Compound	Case	Functional	Electron affinity [eV]
Ga3As2N	2D form, with the lattice vectors of Ga3P2N	GGA-PBEsol	3.77
AlN (aluminum nitride)	2D form	HSE	2.06